First-principles data

compound; space group; case; theory; remark; result
tungsten ruthenium phosphide (WRuP); Pnma, orthorhombic; (100) face; r2SCAN; -; E_vac − E_F 4.83 eV
zinc molybdenum oxide (ZnMo2O4); Pnma, orthorhombic; -; r2SCAN+U; -; net magnetic moment μ 0.00 Bohr magnetons per atom
scandium zirconium nitride (Sc2ZrN3); I4/mmm, tetragonal; -; r2SCAN; -; formation energy -2.14 eV per atom
lithium vanadium ruthenium germanide (LiVRuGe); F-43m, cubic; -; r2SCAN; -; "ρ_calc 7.47 g cm⁻³; energy relative to the most stable decomposition products -5 meV/atom; atomization energy per atom 4.53 eV per atom"
Fe5AlS8; F-43m; -; r2SCAN; -; "resistivity–mean free path product 38.5 10⁻¹⁶ Ω m²; product of bulk resistivity and mean free path along the most favourable axis 38.5 10⁻¹⁶ Ω m²; ρ_0λ along the worst transport axis 38.5 10⁻¹⁶ Ω m²; spin polarization of the current (negative for minority spin) -97 %"
Mg3Li2Rb2H3F7; I4mm, tetragonal; -; r2SCAN+rVV10; -; volume 11.7 Å³ per atom
AlZnCuAgSe4; P3m1, trigonal; -; r2SCAN+rVV10; -; "width of the spectral range with hyperbolic behavior 0.30 eV; C* value in CIELAB colour space 7; color coordinate L* 52; CIELAB red–green component 1; color coordinate b* -7; minimum ħω_p over polarizations 0.11 eV"
titanium tin oxide (Ti6Sn7O26); C2/c, monoclinic; gap: HSE06, wavelength: 589, thickness: 500; an independent-particle absorption spectrum (r2SCAN, shifted to HSE06's gap); -; "calculated offset of the absorption edge above E_g 0.16 eV; n at 589 nm 2.20; birefringence at 589 nm 0.047"
Tb3Al intermetallic; P6_3/mmc, hexagonal; -; r2SCAN with the coupling to phonons; -; γ (r2SCAN) 17.37 mJ/(mol K²)
LiPdBi; P63/mmc; -; r2SCAN; -; net magnetic moment μ 0.00 Bohr magnetons per atom
LiBiO2; P21/c; gap: G0W0; derived from HSE06, and from the Bethe-Salpeter equation (on r2SCAN's bands, from G0W0's gap), with any spin-orbit correction; -; spin-orbit-corrected transition energy of the lowest dipole-allowed exciton 3.43 eV
(331) Ga6ZnSiAs8 surface; F-43m, cubic; -; r2SCAN; may be polar; surface energy σ 0.86 J/m2